## MnGeI₄ [C2/m], (100)-oriented surface
r2SCAN+rVV10 results
surface energy: 0.11 J/m²

## Al4SiC4 [Pnma]
r2SCAN meta-GGA results
density: 3.04 g/cm³
energy above competing phases: 32 meV/atom
cohesive energy: 5.70 eV/atom
measured: Al4SiC4 (hexagonal, P63mc): density = 3.03 g/cm³

## CaNi₄P₃ [P4/mmm]
r2SCAN meta-GGA results
density: 5.80 g/cm³
cohesive energy: 4.61 eV/atom
states at Fermi level: 0.587 per eV per atom

## Na₂Fe₂Ge₂N [C2/m], neutral nitrogen-site vacancy
r2SCAN meta-GGA results
change of the net moment by a vacancy: 0.00 μB